Computed values

MACE-MPA-0 (machine-learned potential) run on ordered Hf0.25Zr0.75O2 (P1) finished: E_form = -3.58 eV/atom
HISS run on LuN2Ta (P6_3/mmc) (remark: doubtful) finished: calculated energy band gap = 0.27 eV
HISS run on ordered ScSe0.5S0.5 (R-3m) finished: lowest zone-center optical phonon frequency (negative if imaginary) = 166.7 cm-1
PBEsol run on PdPtZr2 (Amm2) finished: N(E) within ~0.2 eV of E_F = 0.548 states/eV per atom, mean carrier speed at the Fermi energy = 3.498 10⁵ m/s, Voigt–Reuss–Hill shear modulus = 47.90 GPa, Hill-averaged Young's modulus = 131.1 GPa, free-carrier plasma energy averaged over all directions = 3.565 eV, product of resistivity and electron mean free path, averaged over directions = 18.04 10⁻¹⁶ Ω m²